First-principles data

Er2MgSi2 (space group P4/mbm, #127) (partner: GaN(10-10), face: (2 1 1)) was studied in r²SCAN with HSE06's edges (remark: 4f levels left out), where its electron Schottky barrier at the interface with GaN(10−10) from r2SCAN using HSE06 band edges equals 0.82 eV and its p-type Schottky barrier height on GaN(10−10) (r2SCAN with HSE06 band edges) equals 2.38 eV.
rocksalt PaN was studied in r²SCAN with HSE06's edges, where its electron Schottky barrier at the interface with GaN(10−10) from r2SCAN using HSE06 band edges equals 1.11 eV and its p-type Schottky barrier height on GaN(10−10) (r2SCAN with HSE06 band edges) equals 2.09 eV.